Simulation summary

[phonons alone in r²SCAN, at 300 K] BaPdPb3 (I4mm): electron λ_mfp (300 K, r2SCAN) = 7.5 nm